DFT results

According to r2SCAN, Al8 Ni9 Si8 in No. 216 has a bulk modulus of 160 GPa.
At the r2SCAN level, Ag1 Cr8 Ir4 Mg2 Pd9 in No. 123 shows a bulk modulus of 164 GPa.